We ran HSE06 on r²SCAN geometries on an In atom (bonded to 5 O; 3.61 Å from the defect) at interstitial H (charge -1; as H on metal; nearest metals In at 1.8 Å, Ga at 2.8 Å, In at 3.1 Å, In at 3.1 Å and Zn at 3.2 Å) in amorphous InGaZnO4 with a low mass density of 4.75 g cm⁻³ (remark: such values missed their lab check, which had only other elements; a learned potential made the glass; usually not the lowest form at this charge) and found that its ¹¹⁵In quadrupole coupling C_Q (eQV_zz/h) is 264 MHz.